Simulation summary

1. the aqueous cleavage of the Si-N bond of Si(CH3)2(NH2)-NHSiH3 (a cluster model of SiCN) by H2F3⁻, 3 further explicit waters, etchant at 1 mol/L, associative path: ωB97M-V/C-PCM//B3LYP-D4 (remark: this method missed its lab check) Gibbs free energy of the third intermediate (adduct) relative to the separated reactants at 25 °C 2.6 kJ mol⁻¹, Gibbs energy ΔG of the post-reactive complex relative to the reactants at infinite separation (25 °C) -37.7 kJ mol⁻¹
2. rock-salt MgO, Mg-site Ag (Ag_{Mg}), charge +2, spin 1/2, about D4h symmetry, nucleus: O with 5 Mg at 2.11 to 2.13 Å and 1 Ag at 2.17 Å, 2.17 Å from the atom with the most spin, mean of 2 alike: PBEsol on HSE06 geometries ¹⁷O isotropic hyperfine coupling constant -42.0 MHz, ¹⁷O anisotropic HFCC A_aniso (A∥ = A_iso + 2A_aniso) -36.0 MHz, oxygen-17 quadrupole coupling constant (QCC) -4.81 MHz, net spin within the atom's Voronoi cell 0.225 electrons